* hydroxylated α-cristobalite SiO$_2$(101) (single silanols, 4.9 OH/nm²), C atom (in C3H7Cl2HfO; bonded to H, O and 2 C) of the adsorbed product of the step O-HfCl3* + iPrOH → O-HfCl2(OiPr)* + HCl (earlier: HfCl4 binds at O-H and loses Cl as HCl), coverage 0.61 per nm²: HSE06 ΔSCF on r2SCAN+rVV10 geometries (remark: not checked against measurements; the product may have lower forms) core-level C 1s binding-energy shift (relative to C bonded to H, O and 2 C in gaseous iPrOH) -0.30 eV